Computed values

Task: estimate the r²SCAN result for trigonal LaPtAlO6 (P312, no. 149).
Answer: volume per atom 12.9 Å3/atom

Q: What does r²SCAN give for tetragonal Ta2Ti2BiSb (I4mm, no. 107)?
A: The volume per atom is 20.9 Å3/atom.